formula	space group	functional	formation energy [eV per atom]
KMnFeF6	Pmmm	r2SCAN+rVV10	-2.9